First-principles data

Na$_2$KAs [Fm-3m, cubic] | r²SCAN | m$_h$* (harmonic average over directions) 0.332 m_e
Pt$_3$CoRu$_2$V$_2$ [Fmmm, orthorhombic] | GGA-PBEsol | V/N 13.3 Å3/atom
IrCoZr$_2$La [Cmcm, orthorhombic] | GGA-PBEsol | lowest Γ-point phonon frequency excluding acoustic modes (imaginary reported as negative) 33.61 cm⁻¹
ordered ZrS$_{1.5}$Se$_{0.5}$ [C2/m, monoclinic] | r2SCAN+D3(BJ) | V/N 24.1 Å3/atom